Calculated properties

Formula; Symmetry; Method; Result
K3FeAs2O6; P-3m1; r2SCAN with spin–orbit coupling; "magnetic anisotropy constant 0.064 MJ/m³; magnetic anisotropy energy 0.075 meV per magnetic atom"
LiRu3O8; P2_1/c; r²SCAN; "Neel temperature 583 K; mean field temperature 887 K; Curie Weiss temperature -899 K; magnon bandwidth 260 meV; fastest magnon speed 83 km/s; slowest magnon speed 56 km/s"